crystal; method; calculated band gap [eV]; expt.
beta-aluminum telluride; an optimally tuned hybrid with spin-orbit coupling; 2.9; Al2Te3 (phase not stated): band gap 2.4 eV